{"compound": "BSe", "space_group": "P-3m1", "method": "r2SCAN+rVV10", "volume [Å³ per atom]": 16.5}
{"compound": "GeS₇Sb₄", "space_group": "P2₁/m", "method": "r2SCAN+rVV10", "volume [Å³ per atom]": 24.3}
{"compound": "IrLu₆O₁₂", "space_group": "R-3", "method": "r2SCAN", "volume [Å³ per atom]": 12.7}
{"compound": "Ga₀.₈₆₇Ru₀.₁₃₃As", "space_group": "F-43m", "system": "random alloy", "method": "r2SCAN", "volume [Å³ per atom]": 22.5}
{"compound": "MgZnTe (Mg fraction 0.114)", "space_group": "P6₃mc", "system": "random alloy", "method": "r2SCAN+rVV10", "volume [Å³ per atom]": 28.7}
{"compound": "Mn3InC", "space_group": "Pm-3m", "method": "r2SCAN", "volume [Å³ per atom]": 13.6}
{"compound": "Y0.375Ca0.625TiO3", "space_group": "Pnma", "system": "random alloy", "method": "r2SCAN+U", "volume [Å³ per atom]": 11.3}
{"compound": "Pb0.733La0.267S", "space_group": "Fm-3m", "system": "random alloy", "method": "r2SCAN+rVV10", "remark": "The cell didn't keep the structure that is given, since its atoms lie 0.37 Å (rms) from their sites and it was strained by 5%, so its values are those of a distorted form", "volume [Å³ per atom]": 27.2}
{"compound": "B₀.₉₆₇Pd₀.₀₃₃N", "space_group": "P6₃/mmc", "system": "random alloy", "method": "r2SCAN+rVV10", "remark": "The cell didn't keep the structure that is given, since its atoms moved up to 1.3 Å from their sites, the atoms of one kind of site moved 0.32 Å together and it was strained by 11%, so its values are those of a distorted form", "volume [Å³ per atom]": 9.1}
{"compound": "In0.75Al1.25O3", "space_group": "R-3c", "system": "random alloy", "method": "r2SCAN", "volume [Å³ per atom]": 10.0}
{"compound": "Ga₀.₇₅V₀.₂₅N", "space_group": "P6₃mc", "system": "random alloy", "method": "r2SCAN", "volume [Å³ per atom]": 11.6}
{"compound": "BaGaIrSr", "space_group": "R3m", "method": "r2SCAN+rVV10", "volume [Å³ per atom]": 34.3}
{"compound": "VMo0.25P0.75O5", "space_group": "P4/n", "system": "random alloy", "method": "r2SCAN+U+rVV10", "volume [Å³ per atom]": 11.4}
{"compound": "Ni₀.₅Zn₀.₅CO₃", "space_group": "R-3c", "system": "random alloy", "method": "r2SCAN+U", "volume [Å³ per atom]": 9.2}
{"compound": "PS₄V", "space_group": "C2/m", "method": "r2SCAN+rVV10", "volume [Å³ per atom]": 18.3}
{"compound": "Ca(Ni₀.₇₅Co₀.₂₅)₂Ge₂", "space_group": "I4/mmm", "system": "random alloy", "method": "r2SCAN", "volume [Å³ per atom]": 16.3}